Calculated properties

Q: What does r2SCAN+rVV10 give for sulfur incorporated on the phosphorus sublattice (next to 4 In) in In₅GaP₄As₂ (P4̄m2, #115) (1-in-8 replacement)?
A: The calculated largest energy gap near the Fermi level is 0.547 eV and the calculated HOMO-LUMO gap is 0.000 eV.

Q: What does r2SCAN+rVV10 give for Ti₃Ru₂Fe (P4/mmm, #123) (remark: doubtful: it includes the strain energy of another functional's geometry)?
A: The E_form is -0.6 eV atom⁻¹.

Task: estimate the HSE06 result for neutral interstitial titanium in ScTi₂VO₆ (R3, #146) (simulation box of 40 atoms) (remark: doubtful).
Answer: total spin magnetic moment of the cell 4 μ_B and highest spin magnetic moment among all atomic sites 2.445 μ_B

Task: estimate the BEEF-vdW result for the neutral palladium vacancy (site 2 of 5) in ScPd₁₄Au (P4/mmm, #123) (32-atom supercell, elemental reference states) (remark: doubtful: it includes the strain energy of another functional's geometry).
Answer: formation energy 0.7 eV

Task: estimate the PBEsol result for osmium incorporated on the ruthenium sublattice in skutterudite BaRu₄Sb₁₂ (1-in-8 replacement).
Answer: substitution energy 0.7 eV

Q: What does LDA give for the (110) face of cobalt phosphosulfide (Pmn2₁, #31) (13.3 Å thick film)?
A: The WF is 5.1 eV.

Task: estimate the r2SCAN result for cadmium incorporated on the indium sublattice (site 2 of 4) in ordered InAs₀.₅Sb₀.₅ (P1, #1) (1-in-16 replacement).
Answer: cell length a 4.451 Å, b-axis lattice constant 7.741 Å, c 7.781 Å and average bond length at the dopant site (4 nearest neighbors) 2.748 Å

Task: estimate the PBEsol result for indium incorporated on the mercury sublattice (site 1 of 2) in Hg₂GeTe₄ (I4̄, #82) (1-in-10 replacement).
Answer: calculated HOMO-LUMO gap 0.000 eV

Task: estimate the SevenNet-0+D3(BJ) (machine-learned potential) result for As₇P₅Te₁₂ (Cm, #8) (remark: doubtful: it relaxed to a cell whose proportions differ from the given one's by over 8%).
Answer: E_form 0.1 eV atom⁻¹

Q: What does r2SCAN give for a neutral H interstitial in Cs2IrPdO6 (P-3m1) (30-atom cell) (remark: not the ground state)?
A: The total spin magnetic moment of the cell is 8 μ_B and the highest spin magnetic moment among all atomic sites is 1.223 μ_B.

Task: estimate the r2SCAN result for tellurium incorporated on the bromine sublattice (site 2 of 2) in K₂SrSnBr₆ (R3, #146) (16.7% Te doping) (remark: doubtful).
Answer: total spin magnetic moment of the cell 0.500 μ_B and highest spin magnetic moment among all atomic sites 0.260 μ_B

Task: estimate the r2SCAN result for rhodium incorporated on the germanium sublattice in beta-germanium nitride (1-in-18 replacement).
Answer: total spin magnetic moment of the cell 1 μ_B

Task: estimate the r2SCAN result for a neutral silver-on-magnesium antisite in KMgAgSe₂ (Cmme, #67) (simulation box of 30 atoms).
Answer: calculated largest energy gap near the Fermi level 2.196 eV and calculated HOMO-LUMO gap 0.000 eV

Q: What does evGW0@PBEsol give for orthorhombic zinc germanium nitride (Pna2₁, #33)?
A: The calculated band gap is 3.3 eV.
Experimentally, ZnGeN2 (Pna21) has a band gap of 3.2 eV.

Task: estimate the PBEsol result for the (010) surface of TiFeSi (Pnma) (5.8 Å film).
Answer: near-Fermi-level density of states (DOS, window half-width ≈ 0.2 eV) 0.939 states/eV per atom

Q: What does optB86b-vdW give for palladium incorporated on the aluminum sublattice (next to 8 Al and 4 Ti) in HfGa2-type TiAl₂ (1-in-16 replacement)?
A: The near-Fermi-level density of states (DOS, window half-width ≈ 0.4 eV) is 0.491 states/eV per atom.